DFT results

Crystal; System; Functional; Remark; Mean bond distance around Sr [angstrom]; d_min of Sr bonds [angstrom]; Effective coordination number (ECN) of strontium; max. Sr displacement from ideal site [angstrom]; Mean bond distance around Zn [angstrom]; d_min of Zn bonds [angstrom]
perovskite SrZrO3 with 1 Zn_Zr and 2 Nb_Zr substitutions in 8 formula units; energetically most favorable arrangement found, stress-free cell (P-1); r²SCAN+rVV10; not checked against measurements; 2.686; 2.513; 8.4; 0.26; 2.110; 2.037